First-principles data

compound	symmetry	system	functional	remark	maximum zone-center phonon frequency (no LO-TO splitting) [cm-1]
ZrNbN2	P-6m2	+1% biaxial strain in the (0001) plane	MACE-MPA-0 (machine-learned potential)	without LO-TO splitting	624
Pb3Ge7C2	Cm	-	PET-OMAD-S (machine-learned potential)	without LO-TO splitting	726